Computed values

Sc-doped polar orthorhombic Hf0.5Zr0.5O2 (Pca2₁) with Sc on 6.25% of cation sites and charge-compensating vacancies on 1.56% of O sites, (001) film, -3% biaxial strain, one Hf15Zr15Sc2O63 SQS, lowest-barrier unconstrained switching path found, 32 f.u. / DFT (PBEsol) (remark: not checked against measurements; the path passes a structure below both polar states) / switching barrier Eb 24.4 meV per formula unit
Y,Ce-codoped polar orthorhombic (Pca2_1) ZrO2 with Y on 6.25% and Ce on 3.12% of the cation sites and compensating vacancies on 1.56% of the O sites, zero pressure, single Zr29Y2CeO63 SQS realization, uniform (no nucleation or domain walls) switching through the tetragonal phase / DFT (r2SCAN) (remark: not checked against measurements) / switching barrier Eb 31.6 meV per formula unit / relative energy of the reversed state (initial state = 0, dopants not redistributed) 22.5 meV per formula unit / Ps along c (ΔP/2) 43.8 μC/cm2
Mg-doped polar orthorhombic ZrO2 (Pca2₁) with Mg on 3.12% of cation sites and charge-compensating vacancies on 1.56% of O sites, ε = -2% (biaxial), (111) film, Zr31MgO63 SQS supercell, uniform P reversal, oxygen moving across the cation planes via a Pbcm structure / DFT (PBEsol) (remark: not checked against measurements) / switching barrier Eb 116.9 meV per formula unit / relative energy of the reversed state (initial state = 0, dopants not redistributed) 0.2 meV per formula unit / Ps along c (ΔP/2) 64.1 μC/cm2
wurtzite GaN co-doped with Ca (16.7% of cation sites) and Zr (16.7% of cation sites), cell relaxed to zero stress, single Ga32Ca8Zr8N48 SQS, lowest-energy polarization inversion path found with no imposed uniformity, 48 f.u. / DFT (r2SCAN) (remark: not checked against measurements) / switching barrier Eb 61.0 meV per formula unit